Cr3OsO6F2 in P2; HSE06; theoretical energy gap: 1.6 eV
Cu2FeGaS4 in I-42m; HSEsol; theoretical energy gap: 1.3 eV